Calculated properties

We ran PBEsol ΔSCF on r²SCAN+rVV10 geometries on a Cl atom (bonded to Hf, and to Cu of the surface; one of 4 alike) of intact adsorbed HfCl4 on adsorbate-free Cu (100) facet (surface concentration Γ = 0.99 nm⁻²) (remark: its lab check passed, but had no case like this) and found that its core-level Cl 2p3/2 binding energy (from the Fermi level, calibrated to one measured line) is 198.73 eV.
We ran r2SCAN on polar o-Hf0.5Zr0.5O2 with 6.25% of the cations replaced by Tm and 1.56% of the O sites left vacant as compensation (cell and ions relaxed to zero stress, single Hf15Zr15Tm2O63 SQS cell) and found that its mean static permittivity (at fixed strain) is 23.4, its static permittivity along the long axis a (at fixed strain) is 20.2, its static permittivity along b (at fixed strain) is 24.9 and its static permittivity along the polar axis c (at fixed strain) is 25.1.
When the Ga_As-N_As associate in zincblende gallium arsenide (charge 0, spin 1, about Cs symmetry, nucleus: As with 4 Ga at 2.45 to 2.52 Å, 3.91 Å from the atom with the most spin, mean of 2 alike) is calculated with DD-PBE0 on HSE06 geometries (remark: the ground state is unsure; the isotropic part lacks core polarization), the isotropic ⁷⁵As hyperfine coupling a is 16.6 MHz and the axial ⁷⁵As hyperfine coupling b (A∥ = a + 2b) is 10.2 MHz.
We ran CCSD(T) with measured sublimation enthalpies and rev-vdW-DF2's formation energy of the solid on the reaction Sc(Me-amd)Cp2(g) + 4 Al(CH3)3(g) → Al3Sc(s) + AlCp(g) + 19/2 C2H4(g) + 2 HCN(g) + 5 H2(g) (Me-amd: N,N'-dimethylacetamidinate) and found that its reaction enthalpy at 298 K is 12.03 eV.
We ran HSE06 on an N dangling bond + H, backed by two Si, near the interface of Si3N4 on polar GaN faces (GaN(000-1)/a-Si3N4, N face, interface 2, distance 4.6 Å into a-Si3N4) (remark: one site in one model; a lower structure may be missing; a form with H as a separate proton is probably lower; not checked against measurements) and found that its binding energy (positive if bound) relative to a free H atom (charge 0 before and after) is 4.75 eV.
When cleavage along a (111) plane doped with Nb at Co sites in cobalt disilicide (CoSi2) (Fm-3m, cubic) (CaF2-type structure, Nb areal density 2.05 nm⁻² or 1 per 4 in-plane primitive cells, neutral supercell, cut between layers spaced 1.53 Å, Si outermost on both faces) is calculated with r2SCAN, the traction (at a rigid opening of 0.25 Å) is 25.3 GPa, the traction (at a rigid opening of 0.45 Å) is 29.0 GPa, the traction (at a rigid opening of 0.65 Å) is 26.3 GPa, the traction (at a rigid opening of 0.9 Å) is 19.8 GPa, the traction (at a rigid opening of 1.4 Å) is 8.59 GPa and the traction (at a rigid opening of 2.2 Å) is 2.45 GPa.
We ran TASK on r²SCAN geometries on GaSb (F-43m) with Sn on 1.56% of the Ga sites (2.7×10²⁰ cm⁻³) (periodic array of neutral dopants, at the undoped r2SCAN+rVV10 lattice, no spin-orbit coupling) (remark: not checked against measurements; the sampled k-points may miss some valleys) and found that its Fermi level above the conduction band edge is 0.445 eV.
When Au on Si's site next to Bi on Si's site in diamond cubic Si (Fd-3m) (net spin 0 μB at charge 0 and 1 μB at charge -1) is calculated with r2SCAN (remark: the spin is unsure; this method missed its lab check), the transition level above valence band (0/-1) is 0.53 eV and the transition level below conduction band (0/-1) is 0.25 eV.
We ran TASK on r²SCAN geometries on heavily yttrium-doped β-Ga2O3 (C2/m) with dopants occupying 8.33% of the gallium sites (3.2×10²¹ atoms/cm³) (periodically repeated neutral dopants, site with 6 O neighbors, r2SCAN lattice constants of the pristine host, no SOC) (remark: not checked against measurements) and found that its number of free carriers per dopant in the host's bands is 0.00.
We ran r²SCAN+rVV10//rev-vdW-DF2 on SiHCl3 adsorbed on Co/Si-terminated CoSi(100) precovered with 3.4 CH2CHCH2 per nm² (1.17 nm² cell) (remark: the same calculation in rev-vdW-DF2 missed its lab check on clean surfaces; the layer rearranges into a higher form than its reference, and a lower one may exist; the slab's lower magnetic state isn't used) and found that its adsorption energy (negative if bound) is -1.14 eV.
We ran rev-vdW-DF2 on the band of the Si-B stretch of BH2 bonded to Si (one mode per cell) at the reacting site after the step BH3(g) → BH2* + H* (at the two atoms of one dimer (bare Si and bare Si)) on bare Si0.5Ge0.5(001)-2×1 (computational cell 2.5 nm² in area) (remark: not checked against measurements; the product may have lower forms) and found that its infrared intensity (per cell, field normal to the surface) is 0.7 km/mol.
When an adsorbed tantalum cluster of 4 atoms on single-layer MoTe2 (lowest-energy geometry found, no chemical reaction with the support) is calculated with PBEsol (remark: the same calculation in r2SCAN+rVV10 missed its lab check; rests on an intact structure that is metastable against reacting with the surface), the binding energy per atom against isolated adatoms (positive if bound) is 2.87 eV and the energy to detach one atom as an isolated adatom is 4.10 eV.
We ran PBEsol on a lone yttrium adatom on monolayer WS2 (remark: the same calculation in r2SCAN+rVV10 missed its lab check on barriers; assumes that the spin changes freely along the path) and found that its hopping diffusion barrier in the easiest direction is 0.558 eV.
We ran r2SCAN on a missing oxygen atom near the interface of o-HfO2(100) on a-SiO2 (1.8 Å into the orthorhombic HfO2 from interface 1, total charge 0, reaction: the O vacancy + H2 → 2 H on its cations) (remark: one path at one site in one model; an end point may not be fully relaxed; more than one step, with one saddle converged; not checked against measurements) and found that its energy of the transition state relative to the neutral site alone and H2 in the gas is 0.43 eV.
We ran r²SCAN+rVV10 on the reaction Sb(CH3)3(g) → Sb(CH3)2* + CH3* (dissociative adsorption; the two halves go to facing atoms of two dimer rows) at whichever two nearby dimer atoms give the lowest path (bare Ge and bare Ge) on clean Ge(001)-2x1 (slab model with a 2.56 nm² lateral cell) and found that its zero-point correction to the activation barrier (from the adsorbed state) is -0.04 eV, its zero-point correction to the transition-state energy (relative to the separated reactants) is -0.02 eV, its zero-point correction to the adsorption energy before reaction is 0.02 eV and its zero-point correction to the reaction energy (from the separated reactants to the product) is 0.02 eV.
We ran r2SCAN on rutile-phase GeO2 (space group P42/mnm) with 4.17% of the Ge atoms replaced by W (1.5×10²¹ cm⁻³) (periodic array of neutral dopants, undoped r2SCAN lattice, site symmetry mmm, no SOC) (remark: not checked against measurements; another form is close in energy, and other methods may prefer it; dopant states pin the Fermi level, so the carrier count is an estimate) and found that its mean energy of the lowest minority-spin W d level in the conduction band (above the valence band edge) is 3.92 eV, its bottom of the lowest minority-spin W d level in the conduction band (above the valence band edge) is 3.84 eV, its top of the lowest minority-spin W d level in the conduction band (above the valence band edge) is 3.97 eV, its filling of the lowest minority-spin W d level in the conduction band is 0.0 % and its share on W of the lowest minority-spin W d level in the conduction band is 64 %.
When Er at the In position in indium gallium zinc oxide (R3m) (chemically ordered cell with 1 × 10²⁰ neutral defects per cm³, at 300 K within the relaxation time approximation) is calculated with HSE06 (partly with r²SCAN force constants) + T-matrix and Boltzmann transport (remark: the same calculation in r2SCAN missed its lab check; the real, disordered material conducts heat much less well), the phonon mean free path (below which 50% of the heat is carried) is 160 nm.
We ran RPBE//rev-vdW-DF2 on CH3CC on the Al-precovered (15.8 atoms nm⁻²), Al/Rh-terminated RhAl(110) surface (slab area 1.01 × 10⁻¹⁴ cm² per cell) (remark: the same calculation in rev-vdW-DF2 missed its lab check on clean surfaces; the surface itself rearranges) and found that its formation energy (against CH4(g) and H2(g)) is 4.88 eV and its change in adsorption energy from the clean surface (positive if weaker) is 0.48 eV.
When an O atom (bonded to 4 In; 3.41 Å from the defect) (the lower in coupling of 2 such) at an O vacancy (charge +2; the missing O was bonded to 2 In and 1 Zn; nearest metals Zn at 2.2 Å, In at 2.3 Å, In at 2.9 Å, Ga at 3.0 Å and In at 3.6 Å) in amorphous mixed oxide of indium, gallium and zinc in the atomic proportions 10:1:1 is calculated with r2SCAN (remark: such values missed their lab check; a learned potential made the glass), the quadrupole coupling C_Q of ¹⁷O is 0.89 MHz and the field-gradient asymmetry η is 0.74.
When the reaction Nb-O + H2 → Nb-H + H-O of one molecule with one Nb-O bond in amorphous phase of Nb2O5 (at one typical 1.89 Å bond of the attacked NbO7 unit, leaving O shared by 2 Nb with a bond angle of 139°, transition-state values) is calculated with r²SCAN+rVV10 (remark: a learned potential made the glass; other bonds change too; reducing the cations instead may be far more favourable; the attacked bond doesn't fully break), the Bader charge of the attacked Nb is 2.76 e, the Bader charge of the leaving O is -1.18 e, the Bader charge of the molecule's attacking H is -0.29 e and the Bader charge of the transferred H is 0.45 e.
When an In atom (neighbours O at 2.08, 2.12, 2.12, 2.23 and 2.31 Å; nearest metal Ga at 3.03 Å; 2.24 Å from the defect) at an O vacancy (charge +2; the missing O was bonded to 1 In, 1 Ga and 1 Zn; nearest metals In at 2.2 Å, Ga at 2.5 Å, Zn at 2.7 Å, Zn at 2.7 Å and In at 3.5 Å) in amorphous mixed oxide of indium, gallium and zinc in the atomic proportions 3:2:1 is calculated with r2SCAN (remark: such values missed their lab check, which had only other elements; a learned potential made the glass), the quadrupole coupling C_Q of ¹¹⁵In is -249 MHz and the field-gradient asymmetry η is 0.41.
When Mo solutes at the symmetric Σ3 (111)[1-10] tilt boundary in bcc W (substitutional (W replaced), solute loading 2.87 atoms per nm²) is calculated with LAK + Landauer transport (remark: the same calculation in r2SCAN missed its lab check on pure metals' clean boundaries; may not be converged), the specific resistance added to the clean boundary's is 0.010 fΩ m², the specific resistance is 1.68 fΩ m², the mean electron reflection probability is 55.4 % and the Landauer conductance per area is 0.3289 ×10¹⁵ S/m².
We ran DD-r²SCAN on the Mg_Si-Li_i associate in alpha-quartz silica (N↑ − N↓ equivalent to 2 μB at q = +1 and 1 μB at q = 0) (remark: the spin is unsure; such values missed their lab check) and found that its relaxation energy (charge +1, from the geometry of charge 0) is 1.51 eV, its Huang Rhys factor (charge +1, from the geometry of charge 0) is 29, its effective phonon energy (charge +1, along the +1/0 configuration coordinate) is 45 meV, its relaxation energy (charge 0, from the geometry of charge +1) is 1.62 eV, its Huang Rhys factor (charge 0, from the geometry of charge +1) is 27 and its effective phonon energy (charge 0, along the +1/0 configuration coordinate) is 53 meV.
We ran r2SCAN on interstitial S in alpha-quartz GeO2 (P3121) (in the lowest form on its migration path) (remark: a rival form or path lies close; not checked against measurements) and found that its lowest principal value of the elastic dipole (positive if it expands the crystal) (charge +2, Fermi level at the valence band top) is 0.9 eV, its middle principal value of the elastic dipole (positive if it expands the crystal) (charge +2, Fermi level at the valence band top) is 3.7 eV and its highest principal value of the elastic dipole (positive if it expands the crystal) (charge +2, Fermi level at the valence band top) is 12.8 eV.
We ran HISS on a Ge vacancy near the interface of a HfO2/SiO2 bilayer on Si0.75Ge0.25(001) strained to match Si (d = 3.1 Å from interface 4 on the Si0.75Ge0.25 side, lower Si0.75Ge0.25 (001) face contacting SiO2, 2×Ge + 2×Si coordination) (remark: one site in one model; not converged with the cell's size; the same calculation in HSE06 missed its lab check) and found that its transition level above valence band of Si0.75Ge0.25 (+1/0) is 0.33 eV, its transition level above valence band of Si0.75Ge0.25 (0/-1) is 0.51 eV and its transition level above valence band of Si0.75Ge0.25 (-1/-2) is 1.02 eV.
We ran RPBE//rev-vdW-DF2 on the elementary step CH3CH(CH3)NH* → CH3CH(CH3)N* + H* on the Al/Cu-terminated η2-CuAl(001) surface, with cell axes ordered b < c < a and found that its activation barrier from the adsorbed reactant is 1.57 eV.
We ran PBEsol on polar orthorhombic (Pca21) ZrO2 with Al on 3.12% of the cation sites and H on 1.56% of the anion sites (stress-free, one Zr31AlO63H SQS, monodomain, 1 = long axis, 3 = polarization direction with fluorite as the nonpolar reference) (remark: not checked against measurements) and found that its elastic constant C44 is 81 GPa, its elastic constant C55 is 79 GPa and its elastic constant C66 is 116 GPa.
We ran r²SCAN with a full core hole on the mean spectrum of 8 random O atoms in amorphous mixed oxide of indium, gallium and zinc in the atomic proportions 2:1:2 (defect-free, melt-quenched sample 6, broadened by 1 eV, energy scale aligned to the experimental peak of ZnO) (remark: not checked against measurements; a learned potential made the glass) and found that its peak cross-section of the O K-edge absorption (the only peak) is 0.92 Mb.
We ran r²SCAN+rVV10 on polar orthorhombic (Pca21) Hf0.5Zr0.5O2 with Ca on 6.25% of the cation sites and Ta on 12.5% of the cation sites (stress-free, one quasi-random Hf13Zr13Ta4Ca2O64 cell, lowest unconstrained path found for polarization reversal in 32 formula units) (remark: not checked against measurements) and found that its switching barrier is 40.3 meV per formula unit.
We ran r²SCAN + T-matrix on a H_N center in beta-silicon nitride (site: N, Wyckoff 2c (3-fold axis), charge state: +2) (remark: not checked against measurements; the defect's scattering is probably a little low; a charged defect's resonance can depend on the cell's size; this method makes the pure crystal's conductivity far too high; rough, as a distortion around the defect is nearly unstable) and found that its lowest resonant phonon-scattering frequency (sharp or broad, from the scattering phase shifts) is 4.4 THz.
We ran LAK with a full core hole on r²SCAN geometries on an O atom (neighbours In at 2.06 Å (which has 5 O), In at 2.08 Å (4 O), In at 2.09 Å (5 O)) in amorphous In-Zn oxide (In:Zn = 1:2) (defect-free, quenched sample 2, 1 eV broadening, energy scale calibrated to ZnO's measured peak) (remark: not checked against measurements; a learned potential made the glass) and found that its peak cross-section of the O K-edge absorption (1st of 3 peaks) is 1.01 Mb, its peak cross-section of the O K-edge absorption (2nd of 3 peaks) is 0.82 Mb and its peak cross-section of the O K-edge absorption (3rd of 3 peaks) is 0.35 Mb.
We ran HSE06 on r²SCAN geometries on an O atom (bonded to 2 Ga and 1 Zn; 2.59 Å from the defect) at interstitial H (charge -1; as H on metal; nearest metals Ga at 1.6 Å, Ga at 2.3 Å, Ga at 2.8 Å, Ga at 2.9 Å and Zn at 3.0 Å) in amorphous Ga-Zn mixed oxide with a molar Ga-to-Zn ratio of 5:1 (remark: such values missed their lab check; a learned potential made the glass; usually not the lowest form at this charge) and found that its quadrupole coupling C_Q of ¹⁷O is 5.37 MHz.